r2SCAN run on CrPd8(301) [I4/mmm] finished: γ_surf = 1.57 J m⁻²